DFT results

According to DD-PBE0 on HSE06 geometries, the F(O)–C(O) center in polar orthorhombic HfO2 in Pca21 (charge +2, spin 1/2, on the O site with 3 Hf at a mean 2.10 Å and the O site with 3 Hf at a mean 2.10 Å, about C1 symmetry, nucleus: Hf with 7 O at 2.04 to 2.21 Å and 1 C at 2.85 Å, 2.85 Å from the atom with the most spin) (remark: the electron may be partly the host's own) has a spin-up minus spin-down electron count in the atom's Voronoi cell of 0.009 electrons.
At the PBEsol on HSE06 geometries level, vanadium on the Si site in 4H-SiC in P63mc (4H polytype, charge 0, spin 1/2, on the quasi-cubic site of Si, about Cs symmetry, nucleus: Si with 4 C at 1.87 to 1.90 Å, 3.07 Å from the atom with the most spin, mean of 2 alike) (remark: a mean over unlike nuclei or directions; not a gapped ground state in this method) shows a spin-up minus spin-down electron count in the atom's Voronoi cell of 0.007 electrons.